Q: What does r2SCAN give for Ca2Au3ZnAl4 intermetallic (space group P-4m2, No. 115)?
A: The average partial charge on calcium by Bader partitioning is 1.43 e, the average partial charge on gold by Bader partitioning is -2.68 e, the average partial charge on zinc by Bader partitioning is -0.70 e and the average partial charge on aluminum by Bader partitioning is 1.47 e.

Q: What does r²SCAN+U give for K2CoSi3O8 (space group P1, No. 1)?
A: The E_above_hull is 0.0 meV per atom and the density is 2.86 g/cc.

Q: What does r2SCAN give for ordered ScTa0.5Nb0.5C2 (space group P2/m, No. 10)?
A: The Nb quadrupolar coupling constant CQ (absolute value) is 24.9 MHz and the highest Nb NQR frequency is 4.15 MHz.

Q: What does r²SCAN with spin–orbit coupling give for rubidium thallium thorium bromide (RbTlThBr6) (space group P-31c, No. 163)?
A: The valence-band spin-splitting energy is 0.00 meV, the VB spin-splitting coefficient α is 0.00 eV Å, the conduction-band spin splitting Δc is 0.00 meV and the SOC-induced spin-splitting parameter α (conduction band) is 0.00 eV Å.

Q: What does r2SCAN give for thulium osmium boride (TmOsB4) (space group Pbam, No. 55)?
A: The average partial charge on thulium by Bader partitioning is 1.77 e, the average partial charge on osmium by Bader partitioning is -0.09 e and the average partial charge on boron by Bader partitioning is -0.42 e.

Q: What does r2SCAN give for Ba2AgAu intermetallic (space group Pmc21, No. 26)?
A: The reflectance at a wavelength of 450 nm is 43 %, the reflectance at a wavelength of 550 nm is 48 %, the reflectance at a wavelength of 633 nm is 53 % and the reflectance at a wavelength of 650 nm is 54 %.

Task: estimate the r2SCAN result for ScMg2Zn3 intermetallic (space group P-3m1, No. 164).
Answer: interband ε2 at 0.5 eV 78, interband ε2 at 0.75 eV 69, interband ε2 at 1 eV 56, interband ε2 at 1.25 eV 36, interband ε2 at 1.5 eV 22 and interband ε2 at 2 eV 17

Task: estimate the r²SCAN+rVV10 result for Hg3PaSe2F6 (space group C2/m).
Answer: Se 4p orbital occupancy per atom 4.6, centre of gravity of the occupied Se 4p states with respect to the top of the valence band -3.23 eV, F 2p orbital occupancy per atom 5.4 and centre of gravity of the occupied F 2p states with respect to the top of the valence band -5.85 eV